Computed values

We ran rev-vdW-DF2//r2SCAN+rVV10 on the reaction N-H* + MoCl5 → N-MoCl4* + HCl at a full inhibitor layer of CF3COOH (bound by CF3COOH + NH2* → C2O2F3* + NH3; 3.4 per nm²), less one molecule per cell, on amorphous Si3N4 with 4.3 NH2 and 4.3 NH per nm² (1.16 nm² cell) (remark: not checked against measurements; its edge-sharing tetrahedra may be unusually reactive; one patch of a glass that a learned potential made; the slab has a lower form) and found that its E_TS relative to the separated reactants is 0.38 eV, its activation energy from the adsorbed state is 1.26 eV, its ΔE_TS, inhibited minus uninhibited surface, each at its best site is 1.22 eV, its adsorbed-product state energy with respect to the isolated reactants is 0.18 eV and its reaction energy from the separated reactants to the separated products is 0.17 eV.

When the reaction O-H* + Ru(cymene)(chd) → O-Ru(cymene)(chd·H)* (Ru(cymene)(chd) = (1,3-cyclohexadiene)(p-cymene)ruthenium) at a full inhibitor layer of acetic acid (bound by AcOH + OH* → C2H3O2* + H2O; 3.4 per nm²), less one molecule per cell, on amorphous SiO2 with 4.1 OH per nm² (1.45 nm² cell) is calculated with r2SCAN+rVV10 (remark: not checked against measurements; an unconfirmed saddle; one patch of a glass that a learned potential made; the slab has a lower form), the E_TS relative to the separated reactants is -0.15 eV, the activation energy from the adsorbed state is 0.78 eV and the ΔE_TS, inhibited minus uninhibited surface, each at its best site is 0.48 eV.

We ran rev-vdW-DF2//r2SCAN+rVV10 on the reaction RuO4 → RuO3* + O* at a full inhibitor layer of bis(dimethylamino)dimethylsilane (bound by SiMe2(NMe2)2 → SiC4H12N* + C2H6N*; 1.1 per nm²), less one molecule per cell, on pristine TiN(100) (supercell area of 1.78 nm²) (remark: not checked against measurements; from a constrained structure, not a true saddle; its electronic state is in doubt; other bonds change too) and found that its E_TS relative to the separated reactants is -6.11 eV and its ΔE_TS, inhibited minus uninhibited surface, each at its best site is -0.50 eV.

We ran rev-vdW-DF2//r2SCAN+rVV10 on the reaction Mo(MeCp)(CO)2(NO) → Mo(MeCp)(CO)(NO)* + CO (Mo(MeCp)(CO)2(NO) = dicarbonyl(methylcyclopentadienyl)(nitrosyl)molybdenum) at a full inhibitor layer of acetic acid (bound by AcOH + OH* → C2H3O2* + H2O; 5.4 per nm²), less one molecule per cell, on amorphous Al2O3 with 7.2 OH per nm² (1.11 nm² cell) (remark: not checked against measurements; one patch of a glass that a learned potential made; the reference layer relaxed to a lower form; the slab has a lower form) and found that its E_TS relative to the separated reactants is 2.43 eV, its activation energy from the adsorbed state is 3.21 eV, its ΔE_TS, inhibited minus uninhibited surface, each at its best site is 2.09 eV, its adsorbed-product state energy with respect to the isolated reactants is 1.47 eV and its reaction energy from the separated reactants to the separated products is 1.64 eV.

We ran r2SCAN+rVV10 on the reaction MoO2Cl2 → MoO2Cl2* (between the inhibitors) at a full inhibitor layer of butanethiol (bound by BuSH → C4H9S* + ½ H2; 5.7 per nm²), less one molecule per cell, on bare ruthenium(0001) (supercell area of 1.57 nm²) (remark: not checked against measurements; the top may be a constrained point on the way into the layer) and found that its E_TS relative to the separated reactants is -0.53 eV.

We ran rev-vdW-DF2//r2SCAN+rVV10 on the reaction MoCl5 → MoCl4* + Cl* at a full inhibitor layer of butylamine (bound by BuNH2 → C4H10N* + ½ H2; 6.1 per nm²), less one molecule per cell, on bare tungsten(110) (supercell area of 1.48 nm²) (remark: not checked against measurements; other bonds change too; the inhibitors move aside, over an unknown barrier; the top may be a constrained point on the way into the layer) and found that its E_TS relative to the separated reactants is -0.32 eV and its ΔE_TS, inhibited minus uninhibited surface, each at its best site is 5.82 eV.

We ran ωB97M-V//r2SCAN+rVV10 on the reaction [C4H7O2]* + HfCp(NMe2)3 → NMe2* + [C4H7O2]Hf(C5H5)(NMe2)2* (HfCp(NMe2)3 = (cyclopentadienyl)tris(dimethylamido)hafnium) at a full inhibitor layer of butanoic acid (bound by nPrCOOH + OH* → C4H7O2* + H2O; 5.0 per nm²), less one molecule per cell, on a-HfO₂ with an OH site density of 6.7 sites/nm² (supercell area of 1.19 nm²) (remark: not checked against measurements; from a constrained structure, not a true saddle; one patch of a glass that a learned potential made) and found that its E_TS relative to the separated reactants is 2.89 eV and its activation energy from the adsorbed state is 4.05 eV.

We ran r2SCAN+rVV10 on the reaction MoO2Cl2 → MoOCl2* + O* at a full inhibitor layer of acetylacetone (enol) (bound by Hacac → C5H7O2* + ½ H2; 2.7 per nm²) on bare cobalt(0001) (supercell area of 1.47 nm²) (remark: not checked against measurements; the inhibitors move aside, over an unknown barrier; the top may be a constrained point on the way into the layer) and found that its E_TS relative to the separated reactants is -0.12 eV and its ΔE_TS, inhibited minus uninhibited surface, each at its best site is 1.88 eV.

When the reaction Si-O + H2O → Si-OH + H-O of one molecule with one Si-O bond in Hf₂Si₂O₅N₂ (amorphous) (one 1.64 Å Si–O linkage selected for low TS energy, attack at the Si center bearing 3 O and 1 N, leaving O shared by 1 Si and 2 Hf at 90° and 138° to the linkage) is calculated with r2SCAN on r2SCAN+rVV10 geometries (remark: barely checked against measurements; a learned potential made the glass; other bonds change too; probably about 0.2 eV too low, to judge by coupled cluster on molecules; the search is unsure in glasses with a metal; the attacked bond doesn't fully break), the ΔE‡ (relative to the separated gas molecule and glass) is 0.06 eV.

We ran rev-vdW-DF2 on r2SCAN+rVV10 geometries on the reaction Si-C + HF → Si-F + H-C of one molecule with one Si-C bond in amorphous SiCN:H dielectric whose H atomic fraction is 39% (represented by Si₃₆N₂₂C₂₈H₅₄) (one site picked for a low-lying TS, d(Si–C) = 1.92 Å, attacked Si bound to 2 N + 2 C, leaving C to 1 H + 3 Si, ∠Si–C–X = 93°, 102°, 146°) (remark: barely checked against measurements; the glass is a bond-switching model; probably about 0.2 eV too low, to judge by coupled cluster on molecules) and found that its ΔE‡ (relative to the separated gas molecule and glass) is 0.23 eV and its reaction barrier measured from the molecule's most stable state beside the bond is 0.55 eV.

When the reaction [C6H3N3]H* + RuO4 → [C6H3N3]ORuO2(OH)* at a full inhibitor layer of benzotriazole (bound by benzotriazole → C6H4N3* + ½ H2; 4.7 per nm²) on bare copper(111) (supercell area of 1.48 nm²) is calculated with r2SCAN+rVV10 (remark: not checked against measurements; from a constrained structure, not a true saddle), the E_TS relative to the separated reactants is 0.08 eV.

When the reaction Si(OH)(OtBu)3 → Si(OtBu)3* + OH* (Si(OH)(OtBu)3 = tris(tert-butoxy)(hydroxy)silane) on bare molybdenum(110) (supercell area of 1.12 nm²) is calculated with r2SCAN+rVV10 (remark: this method missed its lab check on barriers; crowded by its periodic images), the E_TS relative to the separated reactants is -1.90 eV.